DFT results

Task: estimate the r2SCAN+U result for Ti2VO4 in Fdd2.
Answer: bulk modulus B 176 GPa

Q: What does r2SCAN give for In3GaO6 in R-3?
A: The bulk modulus B is 178 GPa.

Task: estimate the r2SCAN+rVV10 result for CuMg2InSe4 in I-42m.
Answer: bulk modulus B 57 GPa

Task: estimate the r2SCAN+U result for LiV4OF11 in P1.
Answer: bulk modulus B 49 GPa